Simulation summary

Rb2MoAgCl6 (Fm-3m), neutral O interstitial, 30-atom cell, from the pure elements by DFT-PBEsol (remark: doubtful) -> formation energy 2.6 eV
Cd2HgS2Se (P3m1), neutral Se-on-Hg antisite, under +1.6% of biaxial strain in the (0001) plane (on the ordered crystal's own axes), 24-atom cell, from the pure elements by DFT-r2SCAN (remark: doubtful: it includes the strain energy of another functional's geometry) -> formation energy 1.9 eV